Calculated properties

According to hybrid DFT (HSE06), the Sn_Hf-O_i associate in monoclinic hafnia (q = +1, S = 1/2, approximately C1 symmetry) has a N↑ − N↓ summed over all Hf atoms of -0.02 electrons, a N↑ − N↓ summed over all O atoms of 1.02 electrons and a N↑ − N↓ summed over all Sn atoms of 0.00 electrons. According to PBEsol on HSE06 geometries, the Mg_Hf-W_Hf associate in HZO [Pc, monoclinic] (polar orthorhombic phase, alternating Hf/Zr (001) layers, charge state +1, S = 1/2, approximately C1 symmetry) has a N↑ − N↓ summed over all Hf atoms of -0.01 electrons, a N↑ − N↓ summed over all Mg atoms of 0.00 electrons, a N↑ − N↓ summed over all O atoms of 1.03 electrons, a N↑ − N↓ summed over all W atoms of 0.00 electrons and a N↑ − N↓ summed over all Zr atoms of -0.02 electrons. At the r2SCAN on HSE06 geometries level, the N_O-N_O associate in zircon-type hafnium orthosilicate (q = -1, S = 1/2, approximately C1 symmetry) (remark: this charge is never the stable one) shows a N↑ − N↓ summed over all Hf atoms of -0.01 electrons, a N↑ − N↓ summed over all N atoms of 0.89 electrons, a N↑ − N↓ summed over all O atoms of 0.10 electrons and a N↑ − N↓ summed over all Si atoms of 0.01 electrons.